1. Ra2CmSbO6 (space group Fm-3m): r²SCAN ΔE_f -2.8 eV/atom
2. tetragonal GaHf2Pd2Sb (space group I-42d, no. 122): r²SCAN ΔE_f -0.8 eV/atom
3. monoclinic Ag2NiY8 (space group C2/m, no. 12): r²SCAN ΔE_f -0.1 eV/atom
4. orthorhombic Mo3Si3W2 (space group Ibam, no. 72): r²SCAN ΔE_f -0.3 eV/atom
5. cubic CuSe8V4 (space group F-43m, no. 216): r²SCAN ΔE_f -0.8 eV/atom
6. monoclinic BiBr4Cs (space group P2_1/c, no. 14): r²SCAN+rVV10 ΔE_f -1.2 eV/atom
7. monoclinic K2SrTe4Zr (space group P2/m, no. 10): r²SCAN+rVV10 ΔE_f -1.4 eV/atom
8. monoclinic P3V5Zr (space group P2_1/m, no. 11): r²SCAN ΔE_f -1.0 eV/atom
9. orthorhombic BaEu2O5V (space group Immm, no. 71): r²SCAN+U ΔE_f -3.1 eV/atom
10. Mg(NH3)2I2 (space group C2/m): r²SCAN+rVV10 ΔE_f -0.7 eV/atom
11. tetragonal NbZr (space group P4/nmm, no. 129): r²SCAN ΔE_f 0.1 eV/atom
12. tetragonal Ba2CuPt3Sb4 (space group P-4m2, no. 115): r²SCAN ΔE_f -0.8 eV/atom
13. Rb2NaPbBr5 (space group Cmc21): r²SCAN+rVV10 ΔE_f -1.6 eV/atom
14. TaRu2Au (space group P4/mmm): r²SCAN ΔE_f -0.2 eV/atom
15. orthorhombic BaCuSeTe2Y (space group Cmcm, no. 63): r²SCAN+rVV10 ΔE_f -1.6 eV/atom
16. hexagonal Au2InY (space group P6_3/mmc, no. 194): r²SCAN ΔE_f -0.8 eV/atom